First-principles data

HfTi4Se10 [P-3m1] by r²SCAN+D3(BJ) → volume per atom 22.5 Å³/atom